* aqueous oxidation of the Ge-Ge bond of GeH-Ge at a corner of a ten-atom cage cut from germanium and capped with H, as on a (111) face (a cluster model of germanium) by H2O2, etchant conc. 1 M, single-step oxidation, 3 added explicit H₂O: ωB97M-V/SMD//B3LYP-D4 (remark: this method missed its lab check; probably too high, as this functional overestimates saddles with a long O-O bond) electronic energy of the transition state relative to the separated reactants (2 Ge-O bonds form, Ge-Ge breaks, O-O breaks and 4 H transfers) 126.6 kJ/mol